First-principles data

[PBE] SrMg2P2 (P-3m1): average electron effective mass = 0.39 mₑ
[SCAN] monoclinic In4Al2N3Sb3 (Cm): calculated E_gap = 0.00 eV
[PBE+D3(BJ)] tetragonal PbSb2Nb2O9 (I4/mmm): atomic volume = 13.1 A^3/atom
[MACE-MPA-0 (machine-learned potential)] monoclinic ordered Sn0.1Ge0.6Si0.3 (Cm): polycrystalline shear modulus in the Voigt-Reuss-Hill approximation = 36.52 GPa, E_VRH = 93.46 GPa
[HSE06@PBE] trigonal ordered ZnSe0.5Te0.5 (P3m1), +3% [1-100]/[0001] shear strain: calculated smallest direct gap = 1.347 eV; vs observed: unstrained ZnSe0.5Te0.5 (alloy, F-43m): band gap 2.3 eV
[PBEsol] rock-salt SiC (Fm-3m), +1% biaxial strain in the (001) plane: density ρ = 4.002 g/cc, mean nearest-neighbour (NN) spacing = 2.002 angstrom, shortest Si–neighbor distance in the first coordination shell = 2.002 angstrom, maximum distance from Si to its first-shell neighbors = 2.039 angstrom, relative change in the (001) interplanar spacing = -0.839 %; vs observed: unstrained SiC (2H, P63mc): density 3.214 g/cm³
[r²SCAN] orthorhombic TiWO5 (Pmc21), +2% isotropic strain within the (001) plane (remark: doubtful): direction-averaged hole mass m_h (harmonic mean) = 4.179 mₑ
[PBE] CdZnCl4 (C2/m): calculated E_gap = 3.67 eV
[rVV10] monoclinic nickel thiophosphate (NiPS3) (C2/m): atomic volume = 18.8 A^3/atom
[MACE-MPA-0 (machine-learned potential)] trigonal HfZrTaO6 (P3m1): atomic volume = 10.9 A^3/atom
[PBEsol] trigonal Ag2CdTiO4 (P-3m1): atomic volume = 13.4 A^3/atom
[PBE] orthorhombic ZrAlB4 (Pmmm): Debye temperature Θ_D from the average sound velocity = 831.8 K
[PBE] orthorhombic VWO5 (Amm2): net magnetic moment μ = 0.12 Bohr magnetons per atom
[PBEsol] hexagonal pentatantalum trisilicide, +2% isotropic strain within the (0001) plane: near-Fermi-level density of states (DOS, window half-width ≈ 0.4 eV) = 0.668 states/eV per atom
[PBEsol] tetragonal Mg3SeTe2 (I-4m2) (remark: doubtful): lattice parameter c = 18.65 angstrom
[PBEsol] monoclinic SnPb3TeSe3 (Cm): polycrystalline shear modulus in the Voigt-Reuss-Hill approximation = 24.04 GPa, E_VRH = 60.68 GPa, VRH Poisson's ratio = 0.262, polycrystalline longitudinal elastic wave velocity v_l = 3.142 km/s, S-wave velocity of the polycrystalline material = 1.784 km/s, Debye temperature Θ_D from the average sound velocity = 189.3 K